Simulation summary

formula	symmetry	method	result
monoclinic NpICl3	P2_1/m	r2SCAN+rVV10	electron mass (along b) 5.2 m_e
K2Pa2S5	Cmce	r2SCAN+rVV10	electron mass (along c) 5.1 m_e; electron mass (along b) 5.6 m_e; electron mass (along a) 31 m_e